Calculated properties

According to vdW-DF2, Na5HCl2F2 (space group C2/m) (remark: doubtful: it includes the strain energy of another functional's geometry) has an energy of mixing from Na5HF4 and Na5HCl4 in the C2/m structure of 54.04 meV/atom.